Computed values

r2SCAN+rVV10 run on vanadium(III) oxyfluoride [P2_1/m] finished: density ρ = 4.79 g/cm³, cohesive energy of the solid = 5.85 eV per atom [expt.: VOF (rutile, P42/mnm): density 4.46 g/cm³ (directly observed density)]
DFT (r2SCAN) run on Mn3Cu3SiAs2 [P-62m] finished: density ρ = 6.82 g/cm³, formation energy ΔEcp relative to the most competing phases = 93 meV per atom, cohesive energy of the solid = 3.72 eV per atom, density of states at the Fermi energy = 0.26 per eV per atom
DFT (r2SCAN) run on intermetallic ScMg3 [Fm-3m] finished: density ρ = 2.19 g/cm³, formation energy ΔEcp relative to the most competing phases = -8 meV per atom, cohesive energy of the solid = 2.32 eV per atom, density of states at the Fermi energy = 0.52 per eV per atom
DFT (PBE) run on cesium iodide [Imma] finished: density ρ = 1.12 g/cm³, formation energy ΔEcp relative to the most competing phases = 117 meV per atom, cohesive energy of the solid = 2.47 eV per atom [expt.: CsI (Pm-3m): density 4.51 g/cm³ (298 K, unactivated), cohesive energy 534 kJ/mol, or 2.77 eV per atom (heats of formation)]
DFT (r2SCAN) run on CuMnTe2 [I-42d] finished: density ρ = 5.60 g/cm³, cohesive energy of the solid = 3.21 eV per atom, density of states at the Fermi energy = 0.41 per eV per atom
DFT (r2SCAN) run on lithium titanium carbide LiTi2C [P6_3/mmc] finished: density ρ = 3.09 g/cm³, formation energy ΔEcp relative to the most competing phases = 137 meV per atom, cohesive energy of the solid = 5.06 eV per atom, density of states at the Fermi energy = 0.33 per eV per atom
r2SCAN+rVV10 run on barium chromium chloride BaCrCl4 [I4/mcm] finished: density ρ = 3.28 g/cm³, formation energy ΔEcp relative to the most competing phases = 41 meV per atom, cohesive energy of the solid = 4.07 eV per atom
DFT (r2SCAN) run on europium beryllium zinc silicide Eu2BeZnSi2 [Pmmn] finished: density ρ = 5.77 g/cm³, formation energy ΔEcp relative to the most competing phases = 16 meV per atom, cohesive energy of the solid = 3.68 eV per atom, density of states at the Fermi energy = 0.76 per eV per atom